DFT results

compound  case  theory  remark  lowest single-hop barrier (charge +1, F moves to another place) [eV]
one F atom replacing one O atom in a-InGaZnO₄ at a reduced density of 5.24 g/cm³  mean over sites  DD-PBE0  a learned potential made the glass; not checked against measurements; a lower hop is often missed; one hop doesn't show how mobile it is  1.33